DFT results

Ag2 Ba1 Sc1 Se4 (space group I222); r²SCAN+rVV10; ε2^inter(0.5 eV) 8.6; ε2^inter(0.75 eV) 5.8; ε2^inter(1 eV) 2.5; ε2^inter(1.25 eV) 2.5; ε2^inter(1.5 eV) 3.8; ε2^inter(2 eV) 1.7
Y6Ge2PSe3 (space group C2/m); r2SCAN meta-GGA; ε2^inter(3 eV) 7.8; ε2^inter(5 eV) 7.5